Simulation summary

BeSiP2(010) slab [#33] by r2SCAN+rVV10 → surface energy per unit area 1.21 J/m2